{"compound": "gas-phase reaction Pb(OMe)4 → PbH(OMe)3 + HCHO", "method": "ωB97M-V//PBE0-D3(BJ)", "remark": "not checked against measurements", "single-step enthalpy barrier at 298 K [kJ mol⁻¹]": 189.0, "single-step Gibbs free energy barrier at 298 K and 1 bar [kJ mol⁻¹]": 192, "single-step Gibbs free energy barrier at 500 K and 1 bar [kJ mol⁻¹]": 192, "single-step Gibbs free energy barrier at 700 K and 1 bar [kJ mol⁻¹]": 192}
{"compound": "H-containing amorphous SiBCN (8 at.% H, simulated as Si28B24N54C8H10)", "system": "reaction Si-N + H2O → Si-OH + H-N of one molecule with one Si-N bond, at one 1.81 Å bond picked for a low product, with the attacked Si bonded to 4 N, and the leaving N to 2 B and 1 Si at angles of 98° and 110° to the bond, in the product", "method": "r2SCAN+rVV10", "remark": "the glass is a bond-switching model; the molecule splits at another bond first", "attacked-Si Bader charge [e]": 3.12, "QTAIM charge of the leaving N atom [e]": -1.93, "Bader charge q of the O from the incoming molecule [e]": -1.45, "AIM charge on the hydrogen atom being transferred [e]": 0.42}
{"compound": "the reaction SiH3N(CH3)2* → SiH2N(CH3)2* + H* on Ni-terminated δ-Ni2Si(100) (axes b < a < c) precovered with 1.3 iPr-amd per nm²", "system": "1.57 nm² cell, iPr-amd: N,N'-diisopropylacetamidinate", "method": "harmonic transition-state theory on RPBE//rev-vdW-DF2", "remark": "the layer rearranges into a higher form than its reference, and a lower one may exist; may be too fast, as any rise to the separated fragments isn't counted", "log10 γ (reaction probability per gas-phase collision with the surface, no blocking by the layer, 300 °C)": -5.2}
{"compound": "free-standing (001) slab of monoclinic (P21/c) Hf0.5Zr0.5O2 with 6 cation layers", "system": "2 HCl adsorbed on each side of the slab per 27 Å² cell, alternating Hf and Zr cation planes", "method": "HSE06 on r2SCAN+rVV10 geometries", "remark": "not checked against measurements; sensitive to the arrangement of H; the k-mesh can miss a band edge", "EA (bulk band edge, higher-vacuum-level surface) [eV]": 4.38, "electron affinity χ of the lower-E_vac face, referenced to the bulk conduction band minimum [eV]": 4.21}
{"compound": "a-InZnO (In:Zn = 1:3)", "system": "O atom (bonded to 4 Zn; to 1 In and 3 Zn without the defect; 3.00 Å from the defect) at an O vacancy (charge 0; the missing O was bonded to 1 In and 3 Zn; nearest metals In at 1.7 Å, Zn at 1.8 Å, Zn at 1.9 Å, Zn at 2.3 Å and Zn at 3.4 Å)", "method": "HSE06 on r2SCAN geometries", "remark": "such values missed their lab check; a learned potential made the glass", "¹⁷O NMR quadrupolar coupling parameter C_Q [MHz]": -2.66}
{"compound": "fluorinated monoclinic HfO2(-111), with 18.3 F per nm²", "system": "ligand transfer F* + SOCl2 → Cl* + SOFCl, which hands Cl to a top Hf atom (originally bonded to 5 F and 3 O), 1.31 nm² cell", "method": "r2SCAN+rVV10", "remark": "not checked against measurements; the starting site has a lower form; the surface is metastable, as it has a lower form", "initial-state adsorption energy E_ads (negative values indicate binding) [eV]": -0.72}
{"compound": "F on O's site in amorphous In-Ga-Zn oxide (In:Ga:Zn = 2:1:1)", "system": "at an O site originally bonded to In at 2.02 Å, In at 2.06 Å, In at 2.12 Å", "method": "HSE06 (relaxed in HSE06)", "remark": "a learned potential made the glass; not checked against measurements; one site in one model", "ΔE for filling V_O with ½F2 (q = 0 → +1, EF = E_CBM, negative if favorable) [eV]": -3.93, "ΔE for filling V_O with ½F2 (q = +2 → +1, EF = E_CBM, negative if favorable) [eV]": -4.51}
{"compound": "SiH2(NEt2)2 adsorbed on a free sheet of graphene", "system": "molecular adsorbate, areal density 0.77 nm⁻²", "method": "r2SCAN+rVV10", "remark": "not checked against measurements", "ΔE_ads (negative means binding) [eV]": -0.65}
{"compound": "the gas-phase ligand exchange PtCl2(CO)2 + SiH2Cl2 → PtHCl(CO)2 + SiHCl3", "method": "ωB97X-D3(BJ)", "internuclear separation of the reacting Pt–Cl bond in the first reactant [Å]": 2.28, "Mayer bond index for the Pt-Cl bond that reacts in the first reactant": 0.81, "Hirshfeld charge of Pt in the first reactant [e]": 0.33, "internuclear distance of the reacting Si–H bond in the second reactant [Å]": 1.47, "Si-H Mayer BO (reacting bond, reactant 2)": 0.94, "net atomic charge of Si in the second reactant from Hirshfeld analysis [e]": 0.35}
{"compound": "the gas-phase dissociation Zn(OSiH3)⁻ → Zn + SiH3O⁻", "method": "ωB97M-V//ωB97X-D3(BJ)", "remark": "not checked against measurements", "energy of dissociation at 0 K [eV]": 0.95}
{"compound": "antipolar orthorhombic (Pbca) ZrO2 with Nb on 12.5% of the cation sites and compensating vacancies on 3.12% of the cation sites", "system": "stress-free, one quasi-random Zr27Nb4O64 cell", "method": "DFT-LDA", "remark": "not checked against measurements", "minimum pseudocubic lattice parameter [Å]": 4.957, "intermediate pseudocubic lattice parameter [Å]": 5.018, "longest edge of the pseudocubic cell [Å]": 5.192}
{"compound": "an isolated pair of neutral V and Br atoms", "system": "lowest electronic state found, relative to the separate atoms", "method": "scalar-relativistic r2SCAN", "remark": "not checked against measurements", "interaction potential at an internuclear distance of 0.25 Å [eV]": 8565.0, "interaction potential at an internuclear distance of 0.3 Å [eV]": 5598.9, "interaction potential at an internuclear distance of 0.35 Å [eV]": 3882.6, "interaction potential at an internuclear distance of 0.4 Å [eV]": 2664.9, "interaction potential at an internuclear distance of 0.45 Å [eV]": 1862.4, "interaction potential at an internuclear distance of 0.5 Å [eV]": 1343.5}